Simulation summary

We ran HSE06-D3(BJ) on the band of the Si-O stretch of OH bonded to Hf and Si (one mode per cell) at the reacting site before the step O-HfCl3* + H2Se → O-HfCl2(SeH)* + HCl (earlier: HfCl4 binds at O-H and loses Cl as HCl) on α-cristobalite SiO2(101) with 4.9 single silanols per nm² (1.6 nm² cell) (remark: such values missed their lab check in r2SCAN+rVV10; less sure, as it couples to atoms that were held) and found that its harm. freq. is 839 cm⁻¹.